r²SCAN run on Sr3AuGa [C2/m] finished: mean Bader basin volume (Sr) = 29.8 Å³, mean Bader basin volume (Au) = 47.4 Å³, mean Bader basin volume (Ga) = 42.8 Å³
r²SCAN run on V12Al3C8 [P63/mcm] finished: mean Bader basin volume (V) = 9.5 Å³, mean Bader basin volume (Al) = 16.6 Å³, mean Bader basin volume (C) = 10.6 Å³